Simulation summary

wurtzite GaN co-doped with Ca (16.7% of cation sites) and Ti (16.7% of cation sites), Ga₃₂Ca₈Ti₈N₄₈ SQS (one configuration), (0001) film strained biaxially by +2%, homogeneous +P to -P or reverse switching through the layered hexagonal structure by r2SCAN+rVV10 → saddle-point volume per cation site 23.31 Å3, c/a ratio at the transition state 1.412, calculated bandgap energy (at the transition state) 1.2 eV
perovskite BaZrO₃ with 6 Zr replaced by Sn in a supercell of 8 formula units, P4/mmm, one SQS, σ_ij = 0 by GGA-PBEsol (remark: not checked against measurements; its symmetry isn't settled) → calculated bandgap energy 2.0 eV
Cu substituting for Sc at the coincidence interface of Al3Sc(111) with N-terminated wurtzite AlN(000-1), substituting on the most compressed Sc site, one solute atom per 1.16 nm², matched at 4:13 surface cells, rotated by 13.9°, AlN strained by 3.2% and 3.2% by r²SCAN (remark: not checked against measurements; an idealized interface, with no sites tried inside the AlN; the solute relaxes over 1 Å off that site) → E_seg relative to a substitutional site in bulk Al₃Sc (negative if bound) -0.78 eV
amorphous indium gallium zinc oxide with an atomic ratio of In:Ga:Zn = 2:1:3, O atom (bonded to 2 In and 2 Zn; to 1 In and 3 Zn without the defect; 2.80 Å from the defect) at interstitial H (charge -1; as H on metal; nearest metals Zn at 1.7 Å, Zn at 1.7 Å, Zn at 2.6 Å, Zn at 2.7 Å and Zn at 3.0 Å) by r²SCAN (remark: not checked against measurements; a learned potential made the glass; usually not the lowest form at this charge; includes a lasting rearrangement of the glass; without the cell's charged background, about 0.2 eV higher per unit of positive charge; with the core hole its sign may differ) → O 1s BE shift (initial state only) vs. mean O BE of the defect-free film -0.81 eV, O 1s binding energy shift without final-state effects, relative to the same atom in the absence of the defect -0.05 eV
hydroxylated wurtzite ZnO(0001) surface with 5.6 OH per nm² in bridge sites, surface Zn atom (bonded to 4 O; 1.3 Å below the adsorbate-free surface's top heavy atom; one of 4 alike) beside reacted GaEt3 (split into C4H10Ga (on O) and C2H5 (on Zn)), areal coverage of 0.92 per square nanometer by PBEsol ΔSCF on r2SCAN+rVV10 geometries (remark: its lab check passed, but had no case like this; the slab has an unscreened polarization field; the slab's own field lowers the top's lines by roughly 0.2 eV against the substrate's; its calibration, in a metal, may not carry over; other products may be lower) → Zn 2p3/2 binding energy (referenced to the vacuum level of the adsorbate-free surface, calibrated to one measured line) 1024.49 eV
amorphous indium gallium zinc oxide with an atomic ratio of In:Ga:Zn = 1:3:6, O atom (neighbours Ga at 1.85 Å (which has 4 O), Zn at 1.97 Å (3 O), Zn at 2.04 Å (5 O), Zn at 2.21 Å (4 O); 2.92 Å from the defect) at an O vacancy (charge 0; the missing O was bonded to 1 Ga and 3 Zn; nearest metals Ga at 1.6 Å, Zn at 1.6 Å, Zn at 2.1 Å, Zn at 2.4 Å and Ga at 3.4 Å) by HSE06 ΔSCF on r2SCAN geometries (remark: not checked against measurements; a learned potential made the glass) → ΔBE(O 1s) relative to the O mean in the defect-free film 0.04 eV
aqueous [Cu(C₆H₄O₂)₂]²⁻/³⁻ couple, ligand, in any protonation state: catecholate by LC-ωPBE-D3(BJ)/SMD//B3LYP-D4 with no outer waters and a literature proton hydration energy (remark: the same calculation in ωB97M-V/SMD missed its lab check; the method's mean absolute error on like measurements is 0.44 V) → standard half-cell reduction potential versus SHE -1.40 V
amorphous In-Zn-O with In:Zn = 1:5, Zn atom (bonded to 4 O; 2.68 Å from the defect) at interstitial H (charge -1; as a hydroxyl; nearest metals Zn at 2.4 Å, Zn at 2.6 Å, Zn at 2.7 Å, Zn at 2.9 Å and Zn at 3.0 Å) by LAK on r2SCAN geometries (remark: such values missed their lab check; a learned potential made the glass; it may ionize in a larger cell; metals trap two of the electrons, and in HSE06 such forms are almost never as stable as charge +1) → electric quadrupole interaction constant C_Q(⁶⁷Zn) 20.2 MHz
ZrN in Fm3̄m, no. 225, interstitial O diffusion, O adjacent to 4 Zr and 2 N at the highest saddle of the three-dimensional diffusion path, with host N shifted out of lattice positions by r²SCAN → lower local-mode energy ħω_⊥ of oxygen transverse to the path (frozen host) 69 meV, upper local-mode energy ħω_⊥ of oxygen transverse to the path (frozen host) 88 meV
amorphous In-Ga-O with In:Ga = 2:1, In atom (neighbours O at 2.12, 2.17, 2.20, 2.23 and 2.48 Å; H at 1.83 Å; nearest metal In at 3.23 Å; 1.83 Å from the defect) at interstitial H (charge -1; as H on metal; nearest metals In at 1.8 Å, In at 2.0 Å, In at 3.0 Å, In at 3.4 Å and Ga at 3.5 Å) by r²SCAN (remark: such values missed their lab check, which had only other elements; a learned potential made the glass; usually not the lowest form at this charge; includes a lasting rearrangement of the glass) → ¹¹⁵In quadrupolar coupling constant C_Q 219 MHz, EFG asymmetry parameter η 0.82
clean Al(111), reaction SiHMe3 → SiMe3* + H* (dissociative adsorption), 1.10 nm² slab cell by transition-state theory on rev-vdW-DF2//r2SCAN+rVV10 (remark: r2SCAN+rVV10 missed its lab check on barriers) → log10 k_ads→TS (k in s⁻¹) at 300 °C 6.3, log10 k_ads→TS (k in s⁻¹) at 400 °C 7.2
Ni₂Al₃ in P3̄m1, no. 164, isolated [21̄1̄0] wire in vacuum, 1.08 nm in diameter,, Al₁₆Ni₁₁ per period, 27 atoms in total by r²SCAN → fractional coordination loss 1 − ⟨Z⟩/Z_bulk of the ideal cut (neighbors within 2.91 Å) 21 %, fraction of undercoordinated atoms in the ideal bulk-cut structure 70 %
inward diffusion of H at the Co/Si-terminated CoSi2(110) surface, 1.2 H atoms/nm², from its most stable site up to 2.15 Å deep to that 2.15 to 4.3 Å deep by r2SCAN+rVV10 on rescaled rev-vdW-DF2 geometries (remark: not checked against measurements; not the effective barrier, as the route passes a lower minimum that would trap the atom) → saddle-point energy relative to the initial site, ZPE not included 0.20 eV
Ta-doped cubic SrTiO₃ (Pm-3m) with 3.7% of the Ti sites substituted (6.2×10²⁰ cm⁻³), periodic dopants in the neutral charge state, lattice vectors of the r2SCAN-relaxed undoped host, spin-orbit effects omitted by TASK on r2SCAN geometries (remark: not checked against measurements; forms that distort the whole host were lower) → Fermi energy E_F above the conduction-band minimum (CBM) 0.105 eV
bare GaN(10-10), surface Ga atom (bonded to H and 3 N; 0.1 Å below the adsorbate-free surface's top heavy atom) beside reacted B2H6 (rearranged), coverage 1.01 per nm² by r2SCAN ΔSCF on r2SCAN+rVV10 geometries (remark: its lab check passed, but had no case like this; its calibration, in a metal, may not carry over; other products may be lower) → Ga 2p3/2 binding energy (referenced to the vacuum level of the adsorbate-free surface, calibrated to one measured line) 1122.47 eV
Ta in P42/mnm, interstitial Zn by r²SCAN → Zn Bader charge -0.97 e, Zn site moment, m(Zn) 0 Bohr magnetons, relaxation volume 17.0 Å3, d_min(Zn-Ta) 2.35 Å